First-principles data

Task: estimate the r2SCAN result for ZnSe:As (F-43m, N_As = 6.9×10²⁰ cm⁻³, 3.12% of Se sites) (periodic array of neutral dopants, at the undoped r2SCAN lattice, no spin-orbit coupling) (remark: not checked against measurements).
Answer: VBM shift upon doping, with host-core alignment 0.188 eV, unfolded spectral weight of the valence band maximum 80 %, fraction of the valence band edge state on arsenic 13 %, shift of the conduction band minimum on doping, referenced to the host atomic cores 0.074 eV, Bloch character retained by the conduction band edge 99 % and As share of the CB edge 1.3 %

Task: estimate the LAK on r2SCAN geometries result for ZnSe (F-43m) with 6.25% of the Se atoms replaced by Cl (1.4×10²¹ cm⁻³) (periodic array of neutral dopants, at the undoped r2SCAN lattice, no spin-orbit coupling) (remark: not checked against measurements).
Answer: VBM shift upon doping, with host-core alignment -0.126 eV, unfolded spectral weight of the valence band maximum 93 %, fraction of the valence band edge state on chlorine 1.1 %, shift of the conduction band minimum on doping, referenced to the host atomic cores -0.187 eV, Bloch character retained by the conduction band edge 97 % and Cl share of the CB edge 2.8 %

Task: estimate the r2SCAN result for In-site-doped InGaZnO₄ (R3m, W/(W + In) = 4 at.%, N_W = 4.9×10²⁰ cm⁻³) (crystal with Ga and Zn in separate layers, periodic array of neutral dopants, at the undoped r2SCAN lattice, site symmetry 3m, no spin-orbit coupling) (remark: not checked against measurements; dopant states pin the Fermi level, so the carrier count is an estimate).
Answer: VBM shift upon doping, with host-core alignment -0.001 eV, unfolded spectral weight of the valence band maximum 99 %, fraction of the valence band edge state on tungsten 0.0 %, valence band edge spin splitting (minority minus majority) 0.001 eV, shift of the conduction band minimum on doping, referenced to the host atomic cores -0.003 eV and Bloch character retained by the conduction band edge 90 %

Q: What does r2SCAN give for SiGe (F-43m) with S on 3.12% of the Ge sites (7.3×10²⁰ cm⁻³) (ordered alloy, periodic array of neutral dopants, at the undoped r2SCAN lattice, site symmetry -43m, no spin-orbit coupling) (remark: not checked against measurements; another form is close in energy, and other methods may prefer it; its carriers are neither clearly free nor bound)?
A: The VBM shift upon doping, with host-core alignment is -0.101 eV, the unfolded spectral weight of the valence band maximum is 95 % and the fraction of the valence band edge state on sulfur is 1.6 %.

Task: estimate the TASK on r2SCAN geometries result for InSb:Se (F-43m, N_Se = 4.5×10²⁰ cm⁻³, 3.12% of Sb sites) (periodic array of neutral dopants, at the undoped r2SCAN+rVV10 lattice, no spin-orbit coupling) (remark: not checked against measurements).
Answer: VBM shift upon doping, with host-core alignment -0.073 eV, unfolded spectral weight of the valence band maximum 97 %, fraction of the valence band edge state on selenium 1.0 %, shift of the conduction band minimum on doping, referenced to the host atomic cores -0.174 eV, Bloch character retained by the conduction band edge 92 % and Se share of the CB edge 1.9 %

Task: estimate the r2SCAN result for SiGe (F-43m) with 6.25% of the Si atoms replaced by Cd (1.5×10²¹ cm⁻³) (ordered alloy, periodic array of neutral dopants, at the undoped r2SCAN lattice, no spin-orbit coupling) (remark: not checked against measurements).
Answer: VBM shift upon doping, with host-core alignment 0.506 eV, unfolded spectral weight of the valence band maximum 71 %, fraction of the valence band edge state on cadmium 9.9 %, shift of the conduction band minimum on doping, referenced to the host atomic cores 0.160 eV, Bloch character retained by the conduction band edge 94 % and Cd share of the CB edge 2.3 %

Task: estimate the TASK on r2SCAN geometries result for InAlP₂:Be (P-4m2, [Be] = 3.4×10²⁰ cm⁻³, 3.12% of In sites) (ordered alloy, periodic array of neutral dopants, at the undoped r2SCAN lattice, no spin-orbit coupling) (remark: not checked against measurements).
Answer: VBM shift upon doping, with host-core alignment 0.032 eV, unfolded spectral weight of the valence band maximum 98 %, fraction of the valence band edge state on beryllium 0.3 %, shift of the conduction band minimum on doping, referenced to the host atomic cores 0.033 eV, Bloch character retained by the conduction band edge 99 % and Be share of the CB edge 0.5 %

Task: estimate the r2SCAN result for Si-substituted cubic SrTiO₃ (Pm-3m) ([Si] = 1.0×10²¹ cm⁻³, 6.25% of Ti sites) (periodic array of neutral dopants, at the undoped r2SCAN lattice, no spin-orbit coupling) (remark: not checked against measurements).
Answer: VBM shift upon doping, with host-core alignment 0.059 eV, unfolded spectral weight of the valence band maximum 98 %, fraction of the valence band edge state on silicon 0.0 %, shift of the conduction band minimum on doping, referenced to the host atomic cores 0.029 eV, Bloch character retained by the conduction band edge 89 % and Si share of the CB edge 0.0 %

Q: What does LAK on r2SCAN+rVV10 geometries give for HfS2 (P-3m1) with Nb on 2.08% of the Hf sites (3.1×10²⁰ cm⁻³) (bulk layered crystal, periodic array of neutral dopants, at the undoped r2SCAN+rVV10 lattice, site symmetry 2/m, no spin-orbit coupling) (remark: not checked against measurements; another form is close in energy, and other methods may prefer it)?
A: The VBM shift upon doping, with host-core alignment is -0.002 eV, the unfolded spectral weight of the valence band maximum is 100 %, the fraction of the valence band edge state on niobium is 0.0 %, the valence band edge spin splitting (minority minus majority) is 0.001 eV, the shift of the conduction band minimum on doping, referenced to the host atomic cores is -0.016 eV and the Bloch character retained by the conduction band edge is 67 %.

Q: What does LAK on r2SCAN geometries give for InSb:Si (F-43m, N_Si = 2.3×10²⁰ cm⁻³, 1.56% of Sb sites) (periodic array of neutral dopants, at the undoped r2SCAN+rVV10 lattice, no spin-orbit coupling) (remark: not checked against measurements)?
A: The VBM shift upon doping, with host-core alignment is 0.025 eV, the unfolded spectral weight of the valence band maximum is 99 %, the fraction of the valence band edge state on silicon is 0.9 %, the shift of the conduction band minimum on doping, referenced to the host atomic cores is 0.022 eV, the Bloch character retained by the conduction band edge is 100 % and the Si share of the CB edge is 0.6 %.

Q: What does HSE06 on r2SCAN geometries give for AlSb:Cd (F-43m, N_Cd = 5.4×10²⁰ cm⁻³, 3.12% of Al sites) (periodic array of neutral dopants, at the undoped r2SCAN+rVV10 lattice, no spin-orbit coupling) (remark: not checked against measurements)?
A: The VBM shift upon doping, with host-core alignment is 0.122 eV, the unfolded spectral weight of the valence band maximum is 92 %, the fraction of the valence band edge state on cadmium is 2.3 %, the shift of the conduction band minimum on doping, referenced to the host atomic cores is 0.046 eV, the Bloch character retained by the conduction band edge is 98 % and the Cd share of the CB edge is 0.8 %.

Task: estimate the LAK on r2SCAN geometries result for ZnTe (F-43m) with In on 6.25% of the Zn sites (1.1×10²¹ cm⁻³) (periodic array of neutral dopants, at the undoped r2SCAN+rVV10 lattice, no spin-orbit coupling) (remark: not checked against measurements; its carriers are neither clearly free nor bound).
Answer: VBM shift upon doping, with host-core alignment 0.010 eV, unfolded spectral weight of the valence band maximum 98 %, fraction of the valence band edge state on indium 0.8 % and valence band edge spin splitting (minority minus majority) 0.022 eV

Task: estimate the r2SCAN result for InAlP₂:Cd (P-4m2, [Cd] = 3.4×10²⁰ cm⁻³, 3.12% of Al sites) (ordered alloy, periodic array of neutral dopants, at the undoped r2SCAN lattice, no spin-orbit coupling) (remark: not checked against measurements).
Answer: VBM shift upon doping, with host-core alignment 0.059 eV, unfolded spectral weight of the valence band maximum 90 %, fraction of the valence band edge state on cadmium 1.9 %, shift of the conduction band minimum on doping, referenced to the host atomic cores 0.027 eV, Bloch character retained by the conduction band edge 98 % and Cd share of the CB edge 0.4 %

Q: What does r2SCAN give for InP (F-43m) with Pb on 6.25% of the In sites (1.2×10²¹ cm⁻³) (periodic array of neutral dopants, at the undoped r2SCAN+rVV10 lattice, no spin-orbit coupling) (remark: not checked against measurements; its carriers are neither clearly free nor bound)?
A: The VBM shift upon doping, with host-core alignment is -0.015 eV, the unfolded spectral weight of the valence band maximum is 99 %, the fraction of the valence band edge state on lead is 1.2 % and the valence band edge spin splitting (minority minus majority) is 0.038 eV.

Task: estimate the r2SCAN result for the 4H polytype of SiC (P6₃mc) with manganese substituted for 6.25% of its silicon atoms (3.0×10²¹ dopants per cm³) (periodic array of neutral dopants, site beside 4 C (quasi-cubic), at the undoped r2SCAN lattice, site symmetry 3m, no spin-orbit coupling) (remark: not checked against measurements; another form is close in energy, and other methods may prefer it).
Answer: VBM shift upon doping, with host-core alignment -0.171 eV, unfolded spectral weight of the valence band maximum 74 %, fraction of the valence band edge state on manganese 1.5 % and valence band edge spin splitting (minority minus majority) 0.018 eV

Task: estimate the r2SCAN result for Zn₂SnO₄ (P₄₁₂₂):Ge_Sn 12.5%, 1.5×10²¹ cm⁻³ (periodic array of neutral dopants, at the undoped r2SCAN lattice, no spin-orbit coupling) (remark: not checked against measurements).
Answer: VBM shift upon doping, with host-core alignment 0.008 eV, unfolded spectral weight of the valence band maximum 98 %, fraction of the valence band edge state on germanium 0.1 %, shift of the conduction band minimum on doping, referenced to the host atomic cores -0.018 eV, Bloch character retained by the conduction band edge 100 % and Ge share of the CB edge 3.0 %